Computed values

When HfNbZrTiO₈ [I4̄] is calculated with MACE-MPA-0 (machine-learned potential) (remark: doubtful: the cell and its end members may not have kept one structure), the mixing enthalpy with respect to I4̄2m Hf₂ZrTiO₈ and I4̄2m Nb₂ZrTiO₈ is -29.62 meV per atom.